Task: estimate the DFT-r2SCAN result for an O atom (bonded to 2 In and 1 Zn; 3.49 Å from the defect) at an O vacancy (charge 0; the missing O was bonded to 2 In and 1 Ga; nearest metals Zn at 1.5 Å, Ga at 1.8 Å, In at 2.2 Å, In at 2.4 Å and In at 3.7 Å) in amorphous In-Ga-Zn oxide (In:Ga:Zn = 1:2:1) (remark: not checked against measurements; a learned potential made the glass; with the core hole its sign may differ).
Answer: initial-state O 1s core-level binding energy shift relative to the O average in the defect-free film -0.35 eV and defect-induced initial-state shift in the O 1s binding energy of the same atom 0.24 eV

Task: estimate the DFT-r2SCAN result for an O atom (bonded to 3 In and 1 Ga; 2.77 Å from the defect) at an O vacancy holding two H (charge 0; as two H on metals; the missing O was bonded to 3 In and 1 Ga; nearest metals In at 2.1 Å, Ga at 2.2 Å, In at 2.4 Å, In at 2.4 Å and Ga at 3.7 Å) in amorphous In-Ga-Zn oxide (In:Ga:Zn = 3:2:1) (remark: not checked against measurements; a learned potential made the glass; with the core hole its sign may differ).
Answer: initial-state O 1s core-level binding energy shift relative to the O average in the defect-free film -0.06 eV and defect-induced initial-state shift in the O 1s binding energy of the same atom 0.01 eV

Task: estimate the DFT-r2SCAN result for an O atom (bonded to 4 Zn; to 1 In and 3 Zn without the defect; 2.85 Å from the defect) at interstitial H (charge -1; as a hydroxyl; nearest metals Zn at 2.4 Å, Zn at 2.4 Å, Zn at 2.7 Å, Zn at 2.7 Å and Zn at 3.0 Å) in amorphous In-Zn mixed oxide with a molar In-to-Zn ratio of 1:5 (remark: not checked against measurements; a learned potential made the glass; it may ionize in a larger cell; metals trap two of the electrons, and in HSE06 such forms are almost never as stable as charge +1; includes a lasting rearrangement of the glass; without the cell's charged background, about 0.2 eV higher per unit of positive charge; with the core hole its sign may differ).
Answer: initial-state O 1s core-level binding energy shift relative to the O average in the defect-free film -0.20 eV and defect-induced initial-state shift in the O 1s binding energy of the same atom -0.19 eV

Q: What does DFT-r2SCAN give for an O atom (bonded to 3 Ga; 2.37 Å from the defect) at an O vacancy holding one H (charge -1; as H on metal; the missing O was bonded to 2 Ga and 1 Zn; nearest metals Ga at 1.4 Å, Ga at 2.0 Å, Zn at 2.0 Å, Ga at 3.3 Å and Ga at 3.5 Å) in amorphous Ga-Zn mixed oxide with a molar Ga-to-Zn ratio of 1:1 (remark: not checked against measurements; a learned potential made the glass; metals trap two of the electrons; includes a lasting rearrangement of the glass; without the cell's charged background, about 0.2 eV higher per unit of positive charge; with the core hole its sign may differ)?
A: The initial-state O 1s core-level binding energy shift relative to the O average in the defect-free film is 0.38 eV and the defect-induced initial-state shift in the O 1s binding energy of the same atom is 0.10 eV.

Task: estimate the DFT-r2SCAN result for an O atom (bonded to 2 Ga and 1 Zn; 2.94 Å from the defect) at interstitial H (charge +1; as a hydroxyl; nearest metals Ga at 2.4 Å, Zn at 2.6 Å, Zn at 2.6 Å, Ga at 2.8 Å and Zn at 3.1 Å) in a-In–Ga–Zn–O with cation ratio In:Ga:Zn = 1:3:6 (remark: not checked against measurements; a learned potential made the glass; without the cell's charged background, about 0.2 eV higher per unit of positive charge; with the core hole its sign may differ).
Answer: initial-state O 1s core-level binding energy shift relative to the O average in the defect-free film 0.02 eV and defect-induced initial-state shift in the O 1s binding energy of the same atom 0.16 eV

Q: What does DFT-r2SCAN give for an O atom (bonded to 3 In and 1 Ga; 3.14 Å from the defect) at interstitial H (charge -1; as H on metal; nearest metals In at 1.8 Å, In at 2.7 Å, Zn at 2.8 Å, Zn at 2.9 Å and Zn at 3.5 Å) in a-In–Ga–Zn–O with cation ratio In:Ga:Zn = 2:1:1 (remark: not checked against measurements; a learned potential made the glass; usually not the lowest form at this charge; without the cell's charged background, about 0.2 eV higher per unit of positive charge; with the core hole its sign may differ)?
A: The initial-state O 1s core-level binding energy shift relative to the O average in the defect-free film is 0.27 eV and the defect-induced initial-state shift in the O 1s binding energy of the same atom is -0.12 eV.

Q: What does DFT-r2SCAN give for an O atom (bonded to 2 In and 2 Zn; 2.05 Å from the defect) at interstitial H (charge -1; as a hydroxyl; nearest metals Zn at 2.3 Å, Zn at 2.4 Å, Zn at 2.7 Å, In at 2.7 Å and In at 3.0 Å) in amorphous In-Zn mixed oxide with a molar In-to-Zn ratio of 2:1 (remark: not checked against measurements; a learned potential made the glass; it may ionize in a larger cell; metals trap two of the electrons, and in HSE06 such forms are almost never as stable as charge +1; without the cell's charged background, about 0.2 eV higher per unit of positive charge; with the core hole its sign may differ)?
A: The initial-state O 1s core-level binding energy shift relative to the O average in the defect-free film is 0.06 eV and the defect-induced initial-state shift in the O 1s binding energy of the same atom is 0.10 eV.

Task: estimate the DFT-r2SCAN result for an O atom (bonded to 2 Ga and 1 Zn; 3.86 Å from the defect) at an O vacancy with one H 3.9 Å away (charge +1; as H on metal; the missing O was bonded to 3 Ga; the metals nearest to the vacant site are Ga at 1.8 Å, Ga at 2.1 Å, Ga at 2.4 Å, Ga at 2.9 Å and Ga at 3.2 Å) in amorphous Ga-Zn mixed oxide with a molar Ga-to-Zn ratio of 5:1 (remark: not checked against measurements; a learned potential made the glass; without the cell's charged background, about 0.2 eV higher per unit of positive charge; with the core hole its sign may differ).
Answer: initial-state O 1s core-level binding energy shift relative to the O average in the defect-free film -0.16 eV and defect-induced initial-state shift in the O 1s binding energy of the same atom 0.10 eV

Task: estimate the DFT-r2SCAN result for an O atom (bonded to 1 In and 2 Ga; 3.28 Å from the defect) at an O vacancy holding one H (charge -1; as H on metal; the missing O was bonded to 1 In and 2 Ga; nearest metals Ga at 1.7 Å, Ga at 1.9 Å, In at 2.2 Å, In at 3.2 Å and Ga at 3.5 Å) in amorphous In-Ga mixed oxide with a molar In-to-Ga ratio of 1:2 (remark: not checked against measurements; a learned potential made the glass; the structure isn't a minimum in HSE06; metals trap two of the electrons, and in HSE06 such forms are almost never as stable as charge +1; without the cell's charged background, about 0.2 eV higher per unit of positive charge; with the core hole its sign may differ).
Answer: initial-state O 1s core-level binding energy shift relative to the O average in the defect-free film -0.36 eV and defect-induced initial-state shift in the O 1s binding energy of the same atom -0.17 eV

Q: What does DFT-r2SCAN give for an O atom (bonded to 1 In and 3 Zn; 3.33 Å from the defect) at an O vacancy (charge +2; the missing O was bonded to 1 In and 3 Zn; nearest metals Zn at 2.0 Å, Zn at 2.5 Å, In at 2.5 Å, Zn at 2.9 Å and Zn at 3.2 Å) in a-InGaZnO4 (low density, 4.75 g/cc) (remark: not checked against measurements; a learned potential made the glass; without the cell's charged background, about 0.2 eV higher per unit of positive charge; with the core hole its sign may differ)?
A: The initial-state O 1s core-level binding energy shift relative to the O average in the defect-free film is 0.48 eV and the defect-induced initial-state shift in the O 1s binding energy of the same atom is 0.01 eV.

Q: What does DFT-r2SCAN give for an O atom (bonded to 3 In and 1 Zn; 3.20 Å from the defect) at an O vacancy (charge 0; the missing O was bonded to 3 In; nearest metals In at 1.8 Å, In at 1.9 Å, In at 2.4 Å, Zn at 3.0 Å and In at 3.8 Å) in amorphous In-Zn mixed oxide with a molar In-to-Zn ratio of 5:1 (remark: not checked against measurements; a learned potential made the glass; with the core hole its sign may differ)?
A: The initial-state O 1s core-level binding energy shift relative to the O average in the defect-free film is -0.10 eV and the defect-induced initial-state shift in the O 1s binding energy of the same atom is 0.01 eV.

Task: estimate the DFT-r2SCAN result for an O atom (bonded to 2 In and 1 Ga; 3.18 Å from the defect) at an O vacancy with one H 2.0 Å away (charge -1; as H on metal; the missing O was bonded to 1 In and 2 Ga; the metals nearest to the vacant site are In at 1.5 Å, Ga at 2.0 Å, Ga at 2.6 Å, Zn at 3.3 Å and Ga at 3.4 Å) in amorphous In-Ga-Zn oxide (In:Ga:Zn = 2:3:1) (remark: not checked against measurements; a learned potential made the glass; it may ionize in a larger cell; metals trap two of the electrons, and in HSE06 such forms are almost never as stable as charge +1; without the cell's charged background, about 0.2 eV higher per unit of positive charge; with the core hole its sign may differ).
Answer: initial-state O 1s core-level binding energy shift relative to the O average in the defect-free film -0.14 eV and defect-induced initial-state shift in the O 1s binding energy of the same atom -0.14 eV